{"formula": "gaseous V(NHMe)4⁻", "case": "triplet, anion of: tetrakis(methylamido)vanadium", "xc": "B2GP-PLYP-D3(BJ)//ωB97X-D3(BJ)", "remark": "the singlet is spin-contaminated, so the true gap is probably about twice this", "electronic energy of the singlet relative to the triplet [eV]": 0.52}
{"formula": "gaseous MnCp(CO)(PF3)", "case": "name: carbonyl(cyclopentadienyl)(trifluorophosphine)manganese", "xc": "B2GP-PLYP-D3(BJ)//ωB97X-D3(BJ)", "remark": "a ground state's spin is unsure; spin-contaminated", "electronic energy of the singlet relative to the triplet [eV]": -0.20}
{"formula": "gaseous MoCl3(NCMe)⁻", "case": "triplet, rearranged, anion of: (acetonitrile)trichloromolybdenum", "xc": "PBE0-D3(BJ)//ωB97X-D3(BJ)", "remark": "the singlet is spin-contaminated, so the true gap may differ much", "electronic energy of the singlet relative to the triplet [eV]": 0.26}